Simulation summary

Within PBEsol, ZrSiC2 (R3m, #160) (-0.8% uniaxial strain along [0001]) is found to have a theoretical E_gap of 0.97 eV.